Simulation summary

| Crystal | Space group | Case | Functional | Result |
|---|---|---|---|---|
| Ga4SrBa | F-43m, No. 216 | - | r²SCAN | bulk resistivity at room temperature 45 μΩ-cm |
| VPt | P4/mmm | +2% uniaxial strain along [001], other dimensions held | HSE | lowest ω_opt(Γ) (< 0 if imaginary) 163.0 cm-1 |
| La4Co3IrGe4 | I-42m | - | PBEsol+DMFT | largest paramagnetic-state d-shell local moment at long times 0.530 Bohr magnetons; max. d-shell μ_inst 1.496 Bohr magnetons; mass enhancement factor 1.753 |
| HfZrPt2Se4Te4 | C2/m | - | rVV10 | bulk modulus K 41 GPa |
| CuAu I | - | -2.4% uniaxial deformation along [001] | HSE12 | N(E) within ~0.2 eV of EF 0.196 states/eV per atom |
| CdTe | R3m, No. 160 | - | r²SCAN | lowest ω_opt(Γ) (< 0 if imaginary) 24.24 cm-1 |
| Y8Si5C | I-4, No. 82 | - | r²SCAN | lowest ω_opt(Γ) (< 0 if imaginary) 25.74 cm-1 |
| ScLiSSe | P3m1, No. 156 | - | PET-OMat-S (machine-learned potential) | atomic volume 21 Å³ per atom |